| compound | system | method | remark | initial-state ΔE_B(N 1s), defective minus perfect crystal, for a single atom 1.8 Å from the defect centre (lower signed value of 2 site types there) [eV] | mean N 1s BE shift vs. defect-free bulk in the initial-state approximation (2 atoms 1.8 Å from the defect centre, higher-valued of 2 groups at this distance) [eV] | initial-state N 1s core-level binding energy shift relative to the pristine crystal for an atom 2.6 Å from the defect center [eV] | initial-state N 1s core-level binding energy shift relative to the pristine crystal for an atom 2.9 Å from the defect center [eV] | initial-state Si 2p core-level binding energy shift relative to the pristine crystal, averaged over 2 atoms at 2.9 Å from the defect center (lower value of 2 inequivalent site types at that distance) [eV] | mean Si 2p BE shift vs. defect-free bulk in the initial-state approximation (2 atoms 2.9 Å from the defect centre, higher-valued of 2 groups at this distance) [eV] |
|---|---|---|---|---|---|---|---|---|---|
| β-Si3N4 | Sb replacing Si (SbSi), charge -1 | r²SCAN | such values missed their lab check | -0.82 | -0.70 | -2.89 | 0.04 | -0.58 | -0.44 |